Calculated properties

At the r²SCAN level, NiZnCuTeO6 (Ibca) shows a computed band gap of 1.41 eV.
According to r2SCAN0, CrY8Sr3F32 (P1) has a computed band gap of 5.83 eV.